crystal  symmetry  functional  result
Cr3Ti(PO4)6  P1  r2SCAN+U  n-type DOS effective mass 4.5 mₑ; effective conduction band density of states (300 K) 2.4e+20 cm^-3; ΔE to next CB (same spin) 0.02 eV; separation between the spin-up and spin-down conduction band minima 1.82 eV; valence-band hole effective mass 9.8 mₑ; effective hole mass for density of states calculations 8.9 mₑ
Ge3Sc8SiTe4  R-3m  r²SCAN  ε″ (interband, 0.5 eV) 4.3; ε″ (interband, 0.75 eV) 8.6; ε″ (interband, 1 eV) 15; ε″ (interband, 1.25 eV) 19; ε″ (interband, 1.5 eV) 20; ε″ (interband, 2 eV) 14
CaLaSn6  P4/mmm  r²SCAN  average QTAIM atomic volume of Ca 14.4 Å3; average QTAIM atomic volume of La 23.1 Å3; average QTAIM atomic volume of Sn 29.9 Å3
C10H12N2O6SZn  C2/c  r2SCAN+rVV10  mean Bader effective charge QB of N -1.34 e; mean Bader effective charge QB of H 0.28 e; mean Bader effective charge QB of Zn 1.40 e; mean Bader effective charge QB of C 0.21 e; mean Bader effective charge QB of O -1.37 e; mean Bader effective charge QB of S 4.06 e